Calculated properties

At the GW (G₀W₀@PBE) level, SnSiGe2O8 in P-1 (+1% biaxial strain in the (001) plane, other dimensions held) shows a calculated E_gap of 3.64 eV.

Measurements on Al0.25Ga0.75N (alloy, amorphous) find an optical gap of 4.1 eV (film, from transmission cutoff near 300 nm, UV-visible transmission). At the HSE06@PBE level, Ga3AlN4 in Amm2 (+2% uniaxial strain along [010]) shows a calculated E_gap of 3.43 eV.

According to GGA-PBE, trigonal AlScYN3 in P3m1, #156 has a calculated E_gap of 0.37 eV.

According to PW91, rhombohedral Al8C4S3O in R3m, #160 (+1.5% biaxial strain in the (0001) plane, other dimensions held) has a calculated E_gap of 0.39 eV.

Experimentally, PbO2 (P42/mnm) has an optical gap of 1.7 eV (β). At the PW91 level, tetragonal PbO2 in P4_2/mnm, #136 shows a calculated E_gap of 1.09 eV.

At the GLLB-SC level, orthorhombic ordered In0.25Al0.75P0.5As0.5 in Pmm2, #25 (-1.6% uniaxial strain along [100]) shows a calculated E_gap of 1.89 eV.

According to HSE06@PBE, orthorhombic GeSi2O6 in C222, #21 (-3% biaxial strain in the (001) plane) has a calculated E_gap of 6.51 eV.

According to GGA-PBEsol, orthorhombic AgNiY2Mg in Cmmm, #65 (+4.5% biaxial strain in the (100) plane) has a calculated E_gap of 0.00 eV.

At the GGA-PBEsol level, VWN2 in Imm2 shows a calculated E_gap of 0.00 eV.

According to GGA-PBE, tetragonal TiSnPb2O6 in P4mm, #99 has a calculated E_gap of 1.11 eV.

According to r²SCAN, trigonal ordered GaTe0.25Se0.25S0.5 in P3m1, #156 (+1.5% biaxial strain in the (0001) plane) has a calculated E_gap of 0.63 eV.

At the mBJ level, SnGeO2 in P4/nmm (+1.5% biaxial strain in the (001) plane, other dimensions held) shows a calculated E_gap of 1.66 eV.

As measured, CuI (F-43m) has a band gap of 3.0 eV. At the DFT-LDA level, gamma-CuI (started as zinc blende) shows a calculated E_gap of 1.06 eV.

At the PBE0 level, Al4SbAs3 in P3m1 shows a calculated E_gap of 2.07 eV.

According to PBE0@PBE, trigonal YLaO3 in P3m1, #156 has a calculated E_gap of 6.65 eV.

According to HSEsol, Rb2AgSbCl6 in Fm-3m has a calculated E_gap of 2.07 eV.

According to GGA-PBEsol, SrTaSbO6 in F-43m (on the lattice of CaTaSbO6) has a calculated E_gap of 3.15 eV.

At the PBEsol+D3(BJ)+U level, ZnCdTe2 in P-4m2 (+1.2% biaxial strain in the (001) plane) shows a calculated E_gap of 1.08 eV.

Experimentally, GeBiSbTe4 (trigonal, R-3m) at ambient pressure has a band gap of 0.2 eV. At the r2SCANh level, rhombohedral GeBiSbTe4 in R-3m, #166 (at 2 GPa) shows a calculated E_gap of 0.60 eV.

According to WC, rock-salt GeC (+1.5% biaxial strain in the (001) plane) has a calculated E_gap of 0.00 eV.

At the r²SCAN level, VCrB7C in Pm (+2.25% biaxial strain in the (001) plane) shows a calculated E_gap of 0.00 eV.

According to HSE06@PBE, hexagonal ordered W0.5Mo0.5O2 in P-6m2, #187 (-2% biaxial strain in the (0001) plane) has a calculated E_gap of 1.73 eV.

At the DFT-LDA level, orthorhombic PbRbI2Br in Pmmm, #47 (at 1.5 GPa, started as P21/m) shows a calculated E_gap of 1.80 eV.

At the PBE0@PBE level, monoclinic ordered GeS0.75Se1.25 in C2, #5 (-1% biaxial strain in the (001) plane) shows a calculated E_gap of 3.44 eV.

At the r²SCAN level, cubic Ag3NaI4 in P-43m, #215 shows a calculated E_gap of 2.25 eV.

According to HSE06@PBE, rhombohedral TaAg2SbO6 in R-3, #148 (+5.4% shear strain between [1-100] and [0001]) has a calculated E_gap of 3.26 eV.

At the HSE06@PBE level, monoclinic ordered ZnS0.8Se0.2 in Cm, #8 shows a calculated E_gap of 2.97 eV.

According to HSE, PbFCl-type SrFCl has a calculated E_gap of 7.34 eV.

Experimentally, GaN (F-43m) has a band gap of 3.23 eV (cubic, 300 K). According to HSEsol, zinc-blende GaN has a calculated E_gap of 2.75 eV.

According to PBE0, tetragonal GaBAs2 in P-4m2, #115 (at 4 GPa) has a calculated E_gap of 1.64 eV.

At the LAK level, PdPt5GeSi5 in Pmm2 shows a calculated E_gap of 0.00 eV.

At the HSE06@PBE level, cubic ZnTlY3P4 in P-43m, #215 shows a calculated E_gap of 1.46 eV.